First-principles data

rev-vdW-DF2 gives atomic Cl adsorbed on Si-terminated C49-TiSi2(021) (axes a < c < b) a zero-point energy change on adsorption (ΔZPE) of 0.03 eV, a sum of net atomic Bader charges over the adsorbate of -0.72 e, a Δφ on adsorption at 1.36 nm² per adsorbate of -0.06 eV and a highest harmonic vibrational frequency of the adsorbate of 281 1/cm. rev-vdW-DF2 gives MoOF4* on Mo(321) (remark: some starts fell apart, so it may be short-lived) a zero-point energy change on adsorption (ΔZPE) of -0.02 eV, a sum of net atomic Bader charges over the adsorbate of -2.15 e, a Δφ on adsorption at 1.11 nm² per adsorbate of 0.88 eV and a highest harmonic vibrational frequency of the adsorbate of 585 1/cm. rev-vdW-DF2 predicts that Al[CH3CH(CH2)CH3]3 adsorbate on IrAl(110) with mixed Al/Ir termination has a zero-point energy change on adsorption (ΔZPE) of -0.16 eV, a sum of net atomic Bader charges over the adsorbate of 0.16 e, a Δφ on adsorption at 1.79 nm² per adsorbate of -0.37 eV and a highest harmonic vibrational frequency of the adsorbate of 3025 1/cm. rev-vdW-DF2 predicts that SiCl3OH adsorbed on Si-terminated tetragonal MoSi2(112) has a zero-point energy change on adsorption (ΔZPE) of 0.01 eV, a sum of net atomic Bader charges over the adsorbate of -0.08 e, a Δφ on adsorption at 1.24 nm² per adsorbate of 0.26 eV and a highest harmonic vibrational frequency of the adsorbate of 3402 1/cm.